| crystal | space group | functional | 300 K effective density of valence-band states NV [per cm³] | valence-band separation Ev1 − Ev2 within the VBM spin channel [eV] | energy distance to the opposite-spin VBM [eV] |
|---|---|---|---|---|---|
| C6H16Br6N4O4Re | P-1 | r2SCAN+rVV10 | 2.9e+20 | 0.04 | 0.59 |
| TlReF6 | R-3m, #166 | r2SCAN | 1e+21 | 0.01 | 2.73 |
| Tl2HgPuCl6 | R3 | r2SCAN+rVV10 | 8.8e+19 | 0.22 | 0.13 |
| chromium vanadate | Pmn2_1, #31 | r2SCAN+U | 6.6e+19 | 0.00 | 1.03 |
| CuMoTeO6 | P-42_1m, #113 | r2SCAN+rVV10 | 3.2e+20 | 0.00 | 0.38 |
| KV4O8 | C2/m, #12 | r2SCAN+U | 2.5e+20 | 0.01 | 2.07 |
| CrBr2·2H2O | C2/m | r2SCAN+U+rVV10 | 1.1e+20 | 1.17 | 2.43 |
| V4O3F9 | P1, #1 | r2SCAN+U | 4.4e+20 | 0.01 | 0.40 |
| PdF5 | C2/c, #15 | r2SCAN+rVV10 | 7.7e+20 | 0.00 | 0.19 |
| Co3P6O20 | C222_1, #20 | r2SCAN+U | 1.2e+20 | 0.00 | 0.09 |
| Rb2SrUS4 | P2/m, #10 | r2SCAN+rVV10 | 1.3e+20 | 0.31 | 1.45 |
| Cs3Tb3PuS8 | R-3m, #166 | r2SCAN+rVV10 | 8.1e+19 | 0.00 | 0.42 |
| RbMgFe2Br8 | P1, #1 | r2SCAN+U+rVV10 | 2.4e+20 | 0.86 | 0.60 |
| CsBaNpO4 | I4mm, #107 | r2SCAN | 1.3e+20 | 0.65 | 2.01 |
| Fe6OF11 | Amm2, #38 | r2SCAN+U | 7.8e+20 | 0.24 | 0.17 |
| Rb8CmO6 | P-1, #2 | r2SCAN+rVV10 | 8e+20 | 0.00 | 0.57 |
| C16H20MnN2O18 | P-1, #2 | r2SCAN+U+rVV10 | 8.3e+20 | 0.33 | 1.61 |
| PdGeSbO6 | C2/c, #15 | r2SCAN | 3e+19 | 0.45 | 0.40 |
| K2Mn(PO4)2 | P-3, #147 | r2SCAN+U | 2.4e+21 | 0.00 | 0.03 |
| CrSnO4 | P2_1/c, #14 | r2SCAN+U | 1.4e+20 | 0.00 | 0.45 |
| NaAmMo2O8 | I-4 | r2SCAN | 2.8e+21 | 0.00 | 1.76 |
| P3TeO9 | Cc, #9 | r2SCAN | 1.6e+21 | 0.00 | 1.56 |
| K2AgPbF8 | P-1, #2 | r2SCAN | 6.2e+20 | 0.83 | 0.74 |
| Rb3GdV2O8 | P-3m1, #164 | r2SCAN | 1.2e+21 | 0.00 | 0.00 |